Within transition-state theory on rev-vdW-DF2//r²SCAN+rVV10 (no better than guessing on published processes), the initial uptake of HfCl4 after the inhibitor acetylacetone (enol) (100 Pa; a layer with a one-molecule gap in each cell wherever it stays) on Pt(111) (clean) vs. a-SiO2 (4.1 OH nm⁻²) (precursor at 10 Pa) (remark: this method missed its lab check on sticking probabilities; first steps on ideal surfaces, not a film's selectivity; one patch of a glass that a learned potential made; the limits are for a further step that takes 1 s or no time; the slab has a lower form; this approach missed its lab check on selectivity; uptake on Pt(111) may be too high) is found to have a minimum log10 ratio of the uptake rate on Pt(111) to that on SiO2 at 250 °C of -4.1, a minimum log10 ratio of the uptake rate on Pt(111) to that on SiO2 at 350 °C of -5.4, an upper limit of the log10 uptake-rate ratio Pt(111)/SiO2 at 250 °C of 0.4 and an upper limit of the log10 uptake-rate ratio Pt(111)/SiO2 at 350 °C of 1.0.